ωB97M-V//ωB97X-D3(BJ) run on gas-phase dissociation Sn(OtBu)2⁺ → Sn(OtBu)⁺ + OtBu (remark: not checked against measurements) finished: E_diss at 0 K = 1.36 eV
ωB97M-V//ωB97X-D3(BJ) run on gas-phase dissociation Mo(EtCp)⁻ → Mo + EtCp⁻ (remark: not checked against measurements) finished: E_diss at 0 K = 1.55 eV
ωB97M-V//ωB97X-D3(BJ) run on the gas-phase dissociation GeCpCl3⁺ → GeCl3 + Cp⁺ (remark: not checked against measurements) finished: E_diss at 0 K = 2.33 eV
ωB97M-V//ωB97X-D3(BJ) run on the gas-phase dissociation WCl3Br2⁺ → WCl2Br2 + Cl⁺ (remark: not checked against measurements; far from the other functionals) finished: E_diss at 0 K = 6.91 eV
ωB97M-V//ωB97X-D3(BJ) run on gas-phase dissociation 1-C4F8⁻ → CF2CFCF2⁻ + CF3, parent molecule: octafluoro-1-butene (remark: not checked against measurements) finished: E_diss at 0 K = 2.70 eV
ωB97M-V//ωB97X-D3(BJ) run on dissociation of gaseous SiCl3(NiPr2)⁺ into SiCl2(NiPr2) and Cl⁺ (remark: not checked against measurements) finished: E_diss at 0 K = 9.61 eV
ωB97M-V//ωB97X-D3(BJ) run on the gas-phase dissociation NiCl2(NCMe)⁻ (in loosely held pieces) → NiCl(NCMe)⁻ + Cl, NCMe: acetonitrile (remark: not checked against measurements; spin-contaminated) finished: E_diss at 0 K = 4.87 eV
ωB97M-V//ωB97X-D3(BJ) run on H atom loss from the rearranged gas-phase RhHCl⁺ ion to give RhCl⁺ (remark: not checked against measurements) finished: E_diss at 0 K = 3.62 eV